First-principles data

SiO2 (P3121), (10-10) surface, α-quartz structure, 17.0 Å slab, relaxed in the 1×1 cell, a corrugated cut whose sides interlock by 1.15 Å, with O outermost on both sides, on one of the slab's two faces, for the O atom 0.04 Å below the outermost atom by DFT (r2SCAN) (remark: the slab may have begun to change phase, so it may depend on the thickness; may depend on the slab's thickness) → vertical shift from the bulk lattice site (positive towards the vacuum) -0.06 Å, in-plane shift Δr_∥ from the bulk lattice site 0.48 Å, Bader charge -1.61 e, closest O-Si contact 1.62 Å